Computed values

[r²SCAN] intermetallic Zr9Pd11 [I4/m]: optical dielectric constant (real part, 633 nm) = -1.2, absorptive part ε2 of the complex permittivity for 633 nm light = 15